PET-OMAD-S (machine-learned potential) gives CsRbGeBrI₅ [Imm2] a formation energy of -0.98 eV atom⁻¹.
DFT (PBEsol) predicts that Al3SbAs2 [P3m1] has a formation energy of -0.29 eV atom⁻¹.